First-principles data

| Crystal | Space group | System | Functional | Remark | Result |
|---|---|---|---|---|---|
| hafnium zirconate | Pc, no. 7 | Al$_\text{Zr}$–Y$_\text{Zr}$, ferroelectric orthorhombic phase with alternating (001) planes of Hf and Zr, q = -1, S = 1/2, near-C1 symmetry | PBEsol on HSE06 geometries | this charge is never the stable one | total spin population on the Al atoms -0.01 electrons; total spin population on the Hf atoms -0.01 electrons; total spin population on the O atoms 1.01 electrons; total spin population on the Y atoms 0.00 electrons; total spin population on the Zr atoms 0.00 electrons |
| alpha-aluminium oxide | R$\bar{3}$c, no. 167 | Mg$_\text{Al}$–N$_\text{O}$, defect charge +1, electron spin 1/2, point symmetry ~C1 | DD-PBE0 on HSE06 geometries | - | total spin population on the Al atoms 0.01 electrons; total spin population on the Mg atoms 0.01 electrons; total spin population on the N atoms 0.76 electrons; total spin population on the O atoms 0.21 electrons |
| wurtzite AlN | P63mc | Sc on Al's site next to Si on Al's site, charge 0, spin 1/2, about C1 symmetry | HSE | - | total spin population on the Al atoms 0.35 electrons; total spin population on the N atoms 0.27 electrons; total spin population on the Sc atoms 0.36 electrons; total spin population on the Si atoms 0.01 electrons |
| MgO | Fm-3m | Al on Mg's site next to Ti on Mg's site, charge 0, spin 3/2, about C2v symmetry | r2SCAN on HSE06 geometries | - | total spin population on the Al atoms 0.01 electrons; total spin population on the Mg atoms 0.30 electrons; total spin population on the O atoms 0.53 electrons; total spin population on the Ti atoms 2.15 electrons |
| wurtzite gallium mononitride | P6$_3$mc, no. 186 | Al$_\text{Ga}$–Be$_\text{Ga}$, Q = 0, S = 1/2, point group ~Cs | PBEsol on HSE06 geometries | - | total spin population on the Al atoms 0.00 electrons; total spin population on the Be atoms 0.00 electrons; total spin population on the Ga atoms 0.01 electrons; total spin population on the N atoms 0.99 electrons |
| 4H-carborundum | - | Al$_\text{Si}$–C$_\text{Si}$, polytype: 4H, charge: 0, electron spin: 1/2, sites: quasi-cubic Si + quasi-cubic Si, symmetry: ~C1 | DD-PBE0 on HSE06 geometries | - | total spin population on the Al atoms 0.04 electrons; total spin population on the C atoms 0.92 electrons; total spin population on the Si atoms 0.04 electrons |
| cubic yttrium(III) oxide | Ia$\bar{3}$, no. 206 | Al$_\text{Y}$–Si$_\text{Y}$, 0 charge state, spin-1/2, at Y sites with 6 and 6 O neighbors at average distances of 2.28 and 2.28 Å respectively, near-C1 symmetry | r2SCAN on HSE06 geometries | this charge is never the stable one | total spin population on the Al atoms 0.00 electrons; total spin population on the O atoms 0.38 electrons; total spin population on the Si atoms 0.01 electrons; total spin population on the Y atoms 0.61 electrons |
| diamond (carbon) | - | Al$_\text{C}$–Mg$_\text{C}$, Q = 0, S = 1/2, point group ~Cs | PBEsol on HSE06 geometries | - | total spin population on the Al atoms 0.04 electrons; total spin population on the C atoms 0.95 electrons; total spin population on the Mg atoms 0.01 electrons |
| sinoite (disilicon dinitride oxide) | - | Al$_\text{Si}$–B$_\text{Si}$, defect charge +1, electron spin 3/2, point symmetry ~C1 | DD-PBE0 on HSE06 geometries | - | total spin population on the Al atoms 0.00 electrons; total spin population on the B atoms -0.02 electrons; total spin population on the N atoms 2.83 electrons; total spin population on the O atoms 0.20 electrons; total spin population on the Si atoms -0.01 electrons |
| m-zirconium oxide | - | Al$_\text{Zr}$–Cl$_\text{O}$, q = +1, S = 1/2, 3-fold coordinated O site with a mean Zr–O distance of 2.09 Å, approximate C1 symmetry | PBEsol on HSE06 geometries | this charge is never the stable one | total spin population on the Al atoms 0.00 electrons; total spin population on the Cl atoms 0.07 electrons; total spin population on the O atoms 0.96 electrons; total spin population on the Zr atoms -0.03 electrons |
| argutite (germanium oxide) | - | Al$_\text{Ge}$–Si$_\text{Ge}$, Q = 0, S = 1/2, point group ~Cs | HSE | - | total spin population on the Al atoms -0.01 electrons; total spin population on the Ge atoms -0.01 electrons; total spin population on the O atoms 1.03 electrons; total spin population on the Si atoms -0.01 electrons |
| orthorhombic hafnium dioxide | Pca2$_1$, no. 29 | Al$_\text{Hf}$–N$_\text{O}$, q = +3, S = 1/2, 3-fold coordinated O site with a mean Hf–O distance of 2.10 Å, approximate C1 symmetry | HSE | the electron may be partly the host's own | total spin population on the Al atoms 0.02 electrons; total spin population on the Hf atoms 0.02 electrons; total spin population on the N atoms 0.58 electrons; total spin population on the O atoms 0.38 electrons |